MgW4O12 (P-42m, no. 111) | r²SCAN+U | W 5d electron count per atom (filled states) 3.1 | centroid of the occupied W 5d PDOS (EF = 0) -6.43 eV | O 2p electron count per atom (filled states) 4.9 | centroid of the occupied O 2p PDOS (EF = 0) -5.37 eV